formula, space group, functional, remark, result
tetragonal TlSe, -, PBEsol, without LO-TO splitting, highest-frequency Γ mode without LO–TO splitting 191 cm^-1
Co₃Pd₂Ni, #74, PBEsol, doubtful: it relaxed to a cell whose proportions differ from the given one's by over 8%, average volume per atom 12.0 Å3/atom